Computed values

- bare TiN(100), MoO2Cl2 adsorbed on a full inhibitor layer of butylamine (bound by BuNH2 → C4H10N* + ½ H2; 5.6 per nm²), less one molecule per cell,, 1.78 nm² cell, gas at 10 Pa: transition-state theory on rev-vdW-DF2//r²SCAN+rVV10 (remark: not checked against measurements; with estimated vibrations) common logarithm of the fraction of sites occupied by the intact molecule at equilibrium at 400 °C, disregarding reactions 0.0